Simulation summary

Compound  Space group  System  Method  Volume per atom [Å3/atom]
MoVS2Se2  P3m1, trigonal  under biaxial strain of -1.2% in the (0001) plane  PBE+D3(BJ)  17.8
Pt6GeSi2  P-6  -  r²SCAN  14.9